DFT results

crystal; case; functional; remark; Ni 2p3/2 core-level binding energy relative to E_F (calibrated against one experimental peak) [eV]; ΔE_B(Ni 2p3/2) relative to the substrate line [eV]; Ni 2p3/2 CLS in the initial-state approximation, relative to the substrate peak [eV]; final-state component of the Ni 2p3/2 CLS (referenced to the substrate line) [eV]
bare, unpassivated (110) NiAl; "surface Ni atom (bonded to 6 Al and 4 Ni, and to B of the adsorbate; 0.2 Å below the adsorbate-free surface's top heavy atom) beside intact adsorbed BH3, coverage 1.08 per nm²"; r²SCAN ΔSCF on r²SCAN+rVV10 geometries; its lab check passed, but had no case like this; 852.79; -0.08; -0.09; 0.01